DFT results

## LaAlO3 (space group I4/mcm), (100) surface, 8.1 Å film
PBE+D3(BJ) results
remark: doubtful: it includes the strain energy of another functional's geometry
E_surf: 1.62 J m⁻²

## WC-type WN, (112̄0) facet, 10.0 Å film
GGA-PBE results
E_surf: 1.70 J m⁻²

## TiNbRu₂ (space group P4/mmm), (1 1 0) facet, 6.5 Å film
GGA-PBEsol results
E_surf: 2.57 J m⁻²

## α-MoGe₂, (0 0 1) facet, 12.8 Å film
GGA-PBEsol results
E_surf: 2.44 J m⁻²

## RuNiGeSi (space group Pmn2₁), (0 1 0) facet, 16.5 Å film
DFT-LDA results
remark: doubtful: it includes the strain energy of another functional's geometry
E_surf: 2.65 J m⁻²

## CoPdNi (space group P3m1), (112̄0) facet, 5.2 Å film
RPBE results
remark: doubtful: it includes the strain energy of another functional's geometry
E_surf: 1.73 J m⁻²

## Ti₂Pt₂GeSi (space group R3m), (112̄0) facet, 10.4 Å film
PET-OMat-S (machine-learned potential) results
E_surf: 1.91 J m⁻²

## AlInO₃ (space group R3c), (112̄0) facet, 7.7 Å film
WC results
remark: doubtful: it includes the strain energy of another functional's geometry
E_surf: 1.49 J m⁻²

## Fe₂PtPd (space group I4/mmm), (1 0 0) facet, 3.8 Å film
GGA-PBEsol results
E_surf: 2.23 J m⁻²

## L10 PdPt (space group P4/mmm), (1 0 1) facet, 6.8 Å film
EAM (force field) results
E_surf: 1.90 J m⁻²

## CsCl-type LiAg (space group Pm-3m), (110) surface, 13.5 Å film
revPBE results
remark: doubtful: it includes the strain energy of another functional's geometry
E_surf: 0.51 J m⁻²

## CaMn₂P₂ (space group P3̄m1), (112̄0) facet, 5.6 Å film
PET-OMat-S (machine-learned potential) results
E_surf: 1.12 J m⁻²

## alpha-Fe, (1 1 0) facet, 16.0 Å film
GGA-PBE results
E_surf: 2.48 J m⁻²
measured: Fe (bcc, Im-3m): mean surface energy 2.1 J/m²

## Ti₃CN₂ (space group P3̄m1), (101̄0) facet, 7.8 Å film
DFT-LDA results
remark: doubtful: it includes the strain energy of another functional's geometry
E_surf: 3.62 J m⁻²

## Na3WMo2O6 (space group C2/m), (100) surface, 10.1 Å film
GGA-PBE results
E_surf: 1.21 J m⁻²

## MgO (space group Fm3̄m), (1 1 0) facet, 7.5 Å film
GGA-PBE results
E_surf: 2.16 J m⁻²
measured: MgO (Fm-3m): surface energy 1.2 J/m² (experimental)